GFN1-xTB (tight binding) run on Ag₈Zr intermetallic in I4/mmm, #139 finished: bulk modulus = 101 GPa
MACE-MPA-0 (machine-learned potential) run on Rh₇Ni₂ intermetallic in P3̄1m, #162 finished: bulk modulus = 261 GPa